Computed values

AuMn (space group Pm-3m, No. 221), at the lattice parameters of MnZn by DFT-PBE => average DOS within approximately ±0.4 eV of the Fermi level 0.594 states/eV per atom, highest spin moment of any atom 3.522 μB [expt.: unstrained AuMn (phase not stated): ordered moment = 4.6 μB (for Mn, neutron diffraction)]
AgAu (space group R-3m, No. 166) by EAM (force field) => volume 17 A^3/atom
rutile GeO2 (space group P42/mnm) by DFT-HSE06 => calculated E_gap 3.1 eV [expt.: band gap = 4.6 eV (rutile)]
ordered Hf0.5Zr0.5O2 (space group P-4m2, No. 115), ε_biax = +2% in the (001) plane by rev-vdW-DF2 => calculated lowest direct bandgap 3.963 eV
BiCuO2 (space group R-3m, No. 166) by DFT (LDA) => lowest ω_opt(Γ) (< 0 if imaginary) -94.11 1/cm
Al2InAs3 (space group P3m1, No. 156) by GW (G₀W₀@LDA) => calculated lowest direct bandgap 1.181 eV
Fe2Si (space group P-3m1) by DFT-PBE => net magnetic moment μ 0.7 μ_B/atom
Zr2HfSiO8 (space group I-4) by PBE+U => calculated lowest direct bandgap 4.093 eV
GaIn3Se3S (space group P3m1, No. 156), at a pressure of 2 GPa by PBE+D3(BJ) (remark: without LO-TO splitting) => highest-frequency Γ mode without LO–TO splitting 284 1/cm
Ti2N2O (space group Cmc2_1, No. 36) by DFT-PBEsol => E_form -1.8 eV atom⁻¹
sphalerite (zinc sulfide) by PBE+D3(BJ) (remark: doubtful: it includes the strain energy of another functional's geometry) => structural energy difference relative to the P63mc form -2.55 meV atom⁻¹
Co4MoNb (space group F-43m, No. 216), ε_biax = -1.2% in the (001) plane by DFT-PBE => calculated E_gap 0.0 eV
Fe2PCl (space group P-4m2, No. 115) by PET-OMat-S (machine-learned potential) => elastic tensor component C11 73.38 GPa, elastic tensor component C12 -1.43 GPa, elastic tensor component C13 0.46 GPa, elastic tensor component C33 210.2 GPa, elastic tensor component C44 24.77 GPa
SnP (tin monophosphide) (space group I4mm, No. 107), -3% biaxial strain parallel to (001), zero out-of-plane strain by WC => calculated E_gap 0.0 eV
ScInN2 (space group R-3m), +2.4% biaxial strain in the (0001) plane by DFT-r2SCAN => calculated lowest direct bandgap 2.677 eV
TiZrBa2O6 (space group P4/mmm, No. 123), +1% [001] uniaxial strain, lateral dimensions fixed by MACE-MPA-0 (machine-learned potential) => strain-induced change in total energy 1.229 meV atom⁻¹, uniaxial normal stress (compression negative) 2.706 GPa
IrPtGe2 (space group Pmn21) by DFT-PBEsol => volume 16 A^3/atom
ZrSi7C5Ge3 (space group Pm, No. 6) by DFT-PBEsol => average first-shell bond length around the Zr site 2.512 angstrom
Cd3ZnSe4 (space group Cm) by Stillinger-Weber (force field) => bulk modulus 57 GPa
LaY2LuO6 (space group P3m1), +4.5% uniaxial strain along [0001], other dimensions held by DFT-PBE => avg. NN distance rNN 2.320 angstrom, shortest La–X distance (X in the first shell) 2.299 angstrom, first-shell La bond distance (max.) 2.698 angstrom
hcp yttrium (space group P6_3/mmc, No. 194), at a pressure of 3 GPa by DFT-PBEsol => volume change -6.372 %
Sn2BiNaO6 (space group P4mm, No. 99) by mBJ (remark: doubtful) => direction-averaged hole mass mh (harmonic mean) 2.117 m_0
PdCoRu2Si8 (space group R3m, No. 160) by SevenNet-l3i5 (machine-learned potential) => volume 15 A^3/atom
Ge2HfN4 (space group Cc, No. 9), ε_biax = +0.5% in the (100) plane by DFT-PBEsol => a-axis length 6.417 angstrom, unit-cell parameter b 9.956 angstrom, unit-cell edge length c 5.878 angstrom, density ρ 7.653 g cm⁻³, avg. NN distance rNN 1.860 angstrom, shortest N–X distance (X in the first shell) 1.790 angstrom